Compound, Space group, Functional, Result
NbWMo2Ge4Si4, P1, SevenNet-l3i5 (machine-learned potential), polycrystalline shear modulus in the Voigt-Reuss-Hill approximation 94.97 GPa; Hill-averaged Young's modulus 245.3 GPa; Γ-point frequency of the computational cell's topmost phonon branch 413.4 cm⁻¹; enthalpy of mixing ΔH_mix from the Cm end members WMoGe2Si2 and NbMoGe2Si2 -1.768 meV per atom
Pb2TeS, P4/mmm, DFT (r2SCAN), polycrystalline shear modulus in the Voigt-Reuss-Hill approximation 28.28 GPa; Hill-averaged Young's modulus 71.33 GPa; enthalpy of mixing ΔH_mix from the Fm-3m end members PbS and PbTe 93.46 meV per atom; VRH Poisson's ratio 0.261; v_L (polycrystal) 3.370 km s⁻¹; polycrystalline transverse sound velocity 1.915 km s⁻¹
TlGaTe2, I4/mcm, DFT (r2SCAN), polycrystalline shear modulus in the Voigt-Reuss-Hill approximation 14.60 GPa; Hill-averaged Young's modulus 36.71 GPa; C11 36.86 GPa; C12 17.95 GPa; C13 13.70 GPa; C33 67.85 GPa
YSc2AlN4, P2/m, DFT (PBEsol), polycrystalline shear modulus in the Voigt-Reuss-Hill approximation 137.8 GPa; Hill-averaged Young's modulus 336.6 GPa; Γ-point frequency of the computational cell's topmost phonon branch 686.5 cm⁻¹; VRH Poisson's ratio 0.221; v_L (polycrystal) 8.979 km s⁻¹; polycrystalline transverse sound velocity 5.374 km s⁻¹
Pb3S2Se, C2/m, PET-MAD-S 1.6 (machine-learned potential), polycrystalline shear modulus in the Voigt-Reuss-Hill approximation 25.56 GPa; Hill-averaged Young's modulus 66.10 GPa; VRH Poisson's ratio 0.293; v_L (polycrystal) 3.378 km s⁻¹; polycrystalline transverse sound velocity 1.828 km s⁻¹; Debye temperature (elastic) 200.8 K
LaBiO2I2, P4mm, SevenNet-0+D3(BJ) (machine-learned potential), polycrystalline shear modulus in the Voigt-Reuss-Hill approximation 17.76 GPa; Hill-averaged Young's modulus 44.93 GPa; C11 86.14 GPa; C12 31.11 GPa; C13 15.22 GPa; C33 31.89 GPa
ZnZrO3, R3c, rigid-ion Morse (force field), polycrystalline shear modulus in the Voigt-Reuss-Hill approximation 98.85 GPa; Hill-averaged Young's modulus 250.7 GPa; C11 308.8 GPa; C12 114.3 GPa; C13 123.2 GPa; C33 283.6 GPa
Sn3S4Se2, C2/m, SevenNet-0+D3(BJ) (machine-learned potential), polycrystalline shear modulus in the Voigt-Reuss-Hill approximation 15.17 GPa; Hill-averaged Young's modulus 38.28 GPa; VRH Poisson's ratio 0.262
Ni3Sn2Sb2, C2/m, SevenNet-0 (machine-learned potential), polycrystalline shear modulus in the Voigt-Reuss-Hill approximation 13.37 GPa; Hill-averaged Young's modulus 37.82 GPa
YAl4N5, C2/m, PET-OMat-S (machine-learned potential), polycrystalline shear modulus in the Voigt-Reuss-Hill approximation 108.8 GPa; Hill-averaged Young's modulus 262.3 GPa; Γ-point frequency of the computational cell's topmost phonon branch 751.3 cm⁻¹
Al8C4S3O, R3m, MACE-MPA-0 (machine-learned potential), polycrystalline shear modulus in the Voigt-Reuss-Hill approximation 49.42 GPa; Hill-averaged Young's modulus 125.1 GPa; C11 219.1 GPa; C12 89.14 GPa; C13 31.43 GPa; C33 118.9 GPa
Hf2TiVO8, P-1, PET-OMat-S (machine-learned potential), polycrystalline shear modulus in the Voigt-Reuss-Hill approximation 101.2 GPa; Hill-averaged Young's modulus 261.1 GPa; Γ-point frequency of the computational cell's topmost phonon branch 769.8 cm⁻¹; enthalpy of mixing ΔH_mix from the C2/m end members Ti3VO8 and Hf3VO8 5.603 meV per atom; VRH Poisson's ratio 0.290; v_L (polycrystal) 7.008 km s⁻¹